Calculated properties

a (110)-oriented Al2CuPN4 surface (space group No. 31) was studied in r2SCAN+rVV10, where its surface formation energy equals 2.0 J/m2.
ZrAl2Te4 (space group No. 160) was studied in rev-vdW-DF2, where its mean atomic volume equals 30 A^3/atom.
ReMo2AuBi4O16 (space group No. 3) was studied in DFT-r2SCAN, where its net magnetic moment μ equals 0.0 μ_B/atom.
a (011)-oriented ZnNi2La2 surface (space group No. 71) (spin polarization neglected) was studied in DFT-r2SCAN, where its WF equals 2.5 eV.
CuCs3Si2Te2S4 (space group No. 15) was studied in r2SCAN+rVV10, where its mean atomic volume equals 32 A^3/atom.
a (10-10)-oriented Zr2CuN3 surface (space group No. 194) was studied in DFT-r2SCAN, where its surface formation energy equals 1.5 J/m2.
LuLaSe3 (space group No. 62) was studied in r2SCAN+rVV10, where its mean atomic volume equals 27 A^3/atom.
Within DFT-PBEsol, Ta2Hf2C3 (space group No. 12) is found to have a formation enthalpy of -0.8 eV atom⁻¹.
Within rev-vdW-DF2, SiPSe (space group C2) is found to have a mean atomic volume of 24 A^3/atom.
Ni2CuIn6 (space group I4/mcm) was studied in DFT-r2SCAN, where its modulus of elasticity in shear equals 24 GPa and its elastic modulus (E) equals 65 GPa.
Within r2SCAN, against HSE06's band edges, a Li-on-Zn substitution in Zn3MgO4 (space group No. 31) is found to have a defect acceptor level above the valence band edge of 0.76 eV and a deepest defect transition level, from the nearer of the VBM and CBM of 0.76 eV.
Within r2SCAN+rVV10, Cd2MgP2 (space group No. 164) is found to have a theoretical density of 5.08 g cm⁻³, an E_hull (compound itself excluded from the hull) of 42 meV/atom and a crystal binding energy relative to isolated atoms of 2.62 eV atom⁻¹.
The (210) surface of TaW3B4 (space group Pm) was studied in RPBE, where its nitrogen adsorption energy calculated with the RPBE functional equals -0.99 eV.
In the lab, Cu5NaS3 (P6322) shows an optical gap of 0.49 eV (hydrothermally synthesised, diffuse reflectance). Cu5NaS3 (space group No. 182) was studied in DFT-HSE06, where its computed E_gap equals 0.0 eV.
Within DFT-r2SCAN, TiLi2TeO6 (space group No. 34) is found to have a net magnetic moment μ of 0.0 μ_B/atom.
Mg2RaSb2 (space group No. 164) was studied in DFT-HSE06, where its computed minimum vertical gap between the valence and conduction bands equals 1.85 eV and its computed band-gap energy (incl. SOC) equals 1.20 eV.